According to mBEEF, CeIrAl4Ge2 (space group No. 123) has a near-EF spin polarization of 61.33 % and a largest on-site spin moment of 1.044 Bohr magnetons.